Na₄BiGaO₆ [#5] | a calculation of effective masses (r2SCAN on HSE06's structure, without spin-orbit coupling) | effective hole mass mh* along the direction of smallest mass: 6.73 m₀ | mh* along the heaviest direction: 22.51 m₀ | energy separation between the highest and second-highest valence bands at the VBM k-point: 0.11 eV | minimum energy separation to the next conduction band for states near the CBM: 3.93 eV | minimum VB1–VB2 splitting over states near the VBM: 0.00 eV
La₂CdO₂Se₂ [#137] | r2SCAN, of the electrons alone, at long wavelengths | n: 2.436 | birefringence δ: 0.082